With PET-OMat, by classical dynamics, we obtain for Zr6NiGa2 (P-62m) (element: Zr, temperature: 1200, vacancies: 2) (remark: an upper limit) a log10 of Zr's tracer diffusion coefficient (or its upper limit) at 1200 K with 2% of its sites empty, in dynamics under a universal potential of -8.13 cm²/s.